{"compound": "La2RuAu", "space_group": "P2/m", "method": "r²SCAN", "interband part of Im ε(ω) at a photon energy of 0.5 eV": 26, "interband part of Im ε(ω) at a photon energy of 0.75 eV": 24, "interband part of Im ε(ω) at a photon energy of 1 eV": 24, "interband part of Im ε(ω) at a photon energy of 1.25 eV": 33, "interband part of Im ε(ω) at a photon energy of 1.5 eV": 31, "interband part of Im ε(ω) at a photon energy of 2 eV": 27}
{"compound": "Y3PtZn3Ge2", "space_group": "P-62m", "method": "r²SCAN", "interband part of Im ε(ω) at a photon energy of 3 eV": 17, "interband part of Im ε(ω) at a photon energy of 5 eV": 8.9}
{"compound": "CrRh2", "space_group": "P63/mmc", "method": "r²SCAN", "interband part of Im ε(ω) at a photon energy of 0.5 eV": 97, "interband part of Im ε(ω) at a photon energy of 0.75 eV": 68, "interband part of Im ε(ω) at a photon energy of 1 eV": 58, "interband part of Im ε(ω) at a photon energy of 1.25 eV": 53, "interband part of Im ε(ω) at a photon energy of 1.5 eV": 49, "interband part of Im ε(ω) at a photon energy of 2 eV": 36}
{"compound": "Sr2IrZn7", "space_group": "P-4m2", "method": "r²SCAN", "interband part of Im ε(ω) at a photon energy of 0.5 eV": 85, "interband part of Im ε(ω) at a photon energy of 0.75 eV": 56, "interband part of Im ε(ω) at a photon energy of 1 eV": 45, "interband part of Im ε(ω) at a photon energy of 1.25 eV": 27, "interband part of Im ε(ω) at a photon energy of 1.5 eV": 20, "interband part of Im ε(ω) at a photon energy of 2 eV": 12}
{"compound": "ordered ZnGa0.5Al0.5", "space_group": "P4/mmm", "method": "r²SCAN", "interband part of Im ε(ω) at a photon energy of 3 eV": 9.0, "interband part of Im ε(ω) at a photon energy of 5 eV": 1.3}
{"compound": "CuMn4S8", "space_group": "F-43m", "method": "r²SCAN", "interband part of Im ε(ω) at a photon energy of 3 eV": 10, "interband part of Im ε(ω) at a photon energy of 5 eV": 6.3}
{"compound": "TlBa3I2", "space_group": "Immm", "method": "r2SCAN+rVV10", "interband part of Im ε(ω) at a photon energy of 0.5 eV": 13, "interband part of Im ε(ω) at a photon energy of 0.75 eV": 11, "interband part of Im ε(ω) at a photon energy of 1 eV": 8.9, "interband part of Im ε(ω) at a photon energy of 1.25 eV": 8.5, "interband part of Im ε(ω) at a photon energy of 1.5 eV": 7.9, "interband part of Im ε(ω) at a photon energy of 2 eV": 6.7}
{"compound": "CrMnCo2", "space_group": "P4/mmm", "method": "r²SCAN", "interband part of Im ε(ω) at a photon energy of 0.5 eV": 33, "interband part of Im ε(ω) at a photon energy of 0.75 eV": 24, "interband part of Im ε(ω) at a photon energy of 1 eV": 20, "interband part of Im ε(ω) at a photon energy of 1.25 eV": 22, "interband part of Im ε(ω) at a photon energy of 1.5 eV": 31, "interband part of Im ε(ω) at a photon energy of 2 eV": 38}